DFT results

## FrAgSnCl₂F₄ (C2), (001) plane strained biaxially by +1.6%
r2SCAN+rVV10 results
CBM effective mass: 0.58 m₀

## W3MoO12 (I4mm)
DFT-PBEsol results
remark: doubtful
CBM effective mass: 0.23 m₀

## OsTlBr₆ (R3̄m), ε_[112̄0] = -1.5%, uniaxial
DFT-r2SCAN results
remark: doubtful
CBM effective mass: 2.08 m₀

## InAl3SbAs3 (P3m1)
DFT (LDA) results
remark: doubtful: the gap is so narrow that the bands may be inverted
CBM effective mass: 0.05 m₀

## post-perovskite magnesium metagermanate, at 2 GPa
DFT-r2SCAN results
CBM effective mass: 0.32 m₀

## PN₂F₅ (P1)
DFT (LDA) results
remark: doubtful
CBM effective mass: 3.08 m₀

## Mg₃P₂O₈ (Cmce)
mBJ results
CBM effective mass: 0.50 m₀

## CsCuF₆ (R3̄), (101̄0) plane strained biaxially by +1%
AM05 results
CBM effective mass: 3.63 m₀

## Hg₂Mg₃S₄Se (R3m)
DFT-PBEsol results
CBM effective mass: 0.10 m₀

## YTaN2O (P4mm), at 10 GPa
DFT-r2SCAN results
CBM effective mass: 0.23 m₀

## Zn3Se2Te (I-4m2), +3% uniaxial strain along [100], other dimensions held
DFT-r2SCAN results
CBM effective mass: 0.11 m₀

## C₆H₂₃N₃NiO₇Te (P1̄)
r2SCAN+rVV10 results
CBM effective mass: 2.46 m₀

## CI₃F₃Si (C2/m), at 3 GPa
r2SCAN+D3(BJ)+SOC results
remark: doubtful
CBM effective mass: 0.90 m₀

## RaMgPH (P3m1)
DFT-r2SCAN results
CBM effective mass: 0.38 m₀

## Ba₄Ta₂O₉ (P6₃/m), at 8 GPa
optPBE-vdW results
remark: doubtful
CBM effective mass: 2.62 m₀

## CdMgS₂ (I4̄2d), lattice parameters set to PbMgS₂ values
SCAN+rVV10 results
CBM effective mass: 0.21 m₀